DFT results

We ran HSE06 ΔSCF on r2SCAN geometries on an In atom (with a share of the trapped electrons; neighbours O at 2.17, 2.18, 2.19 and 2.30 Å; nearest metal In at 2.87 Å; 2.07 Å from the defect) at an O vacancy holding one H (charge -1; as H on metal; the missing O was bonded to 4 In; nearest metals In at 2.0 Å, In at 2.1 Å, In at 2.3 Å, In at 2.4 Å and In at 3.8 Å) in amorphous In-Ga oxide (In:Ga = 1:1) (remark: not checked against measurements; a learned potential made the glass; it may ionize in a larger cell; metals trap two of the electrons, and in HSE06 such forms are almost never as stable as charge +1; without the cell's charged background, about 0.2 eV higher per unit of positive charge) and found that its core-level In 3d binding-energy shift (relative to its element's mean in the defect-free film) is -0.57 eV.